DFT results

Compound & Symmetry & Method & Net moment [μB/atom] \\
\hline
tetragonal RbIr$_2$Sb$_2$ & I4/mmm, no. 139 & r2SCAN & 0.00 \\
orthorhombic lanthanum oxycyanamide & Fmmm, no. 69 & r2SCAN & 0.00 \\